formula  space group  method  density [g/cm³]  mean distance to the nearest neighbour [Å]  lattice constant a [Å]  lattice constant c [Å]  mean distance from the Ge site to its first shell of neighbours [Å]
HfNiGe₅  P4/mmm  DFT (PBE)  8.032  2.601  3.958  7.922  2.916